First-principles data

r2SCAN+U run on Cl18K2MnNb6 in R-3 finished: highest phonon frequency ω_max = 369 cm-1, average phonon frequency = 188 cm-1, Debye temperature from the mean lattice vibrational frequency = 360 K, largest phonon band gap = 22 cm-1, ZPE = 34.9 meV per atom, constant-volume specific heat capacity at 298 K = 0.468 J g⁻¹ K⁻¹
r2SCAN meta-GGA run on AlCrO6Rh in P4_2nm (remark: may be too low, without LO-TO splitting) finished: highest phonon frequency ω_max = 753 cm-1
r2SCAN meta-GGA run on AlCsO2 in Fd-3m finished: highest phonon frequency ω_max = 930 cm-1, frequency of the uppermost LO branch as q → 0 = 924 cm-1, average phonon frequency = 349 cm-1, Debye temperature from the mean lattice vibrational frequency = 670 K, largest phonon band gap = 258 cm-1, ZPE = 64.9 meV per atom
r2SCAN+rVV10 run on InSe3Te in P2_1/m (remark: has imaginary modes; may be too low, without LO-TO splitting) finished: highest phonon frequency ω_max = 216 cm-1
r2SCAN meta-GGA run on As2Ca3InN in Immm (remark: has imaginary modes; may be too low, without LO-TO splitting) finished: highest phonon frequency ω_max = 550 cm-1
r2SCAN+rVV10 run on PtRb2Se2 in Immm finished: highest phonon frequency ω_max = 230 cm-1, frequency of the uppermost LO branch as q → 0 = 230 cm-1, average phonon frequency = 114 cm-1, Debye temperature from the mean lattice vibrational frequency = 219 K, largest phonon band gap = 26 cm-1, ZPE = 21.2 meV per atom
r2SCAN meta-GGA run on AuCuIn2S4 in Fmm2 finished: highest phonon frequency ω_max = 358 cm-1, average phonon frequency = 180 cm-1, Debye temperature from the mean lattice vibrational frequency = 346 K, largest phonon band gap = 75 cm-1, ZPE = 33.5 meV per atom, constant-volume specific heat capacity at 298 K = 0.297 J g⁻¹ K⁻¹
r2SCAN meta-GGA run on BaGe6N8 in Imm2 finished: highest phonon frequency ω_max = 933 cm-1, frequency of the uppermost LO branch as q → 0 = 933 cm-1, average phonon frequency = 422 cm-1, Debye temperature from the mean lattice vibrational frequency = 810 K, largest phonon band gap = 105 cm-1, ZPE = 78.5 meV per atom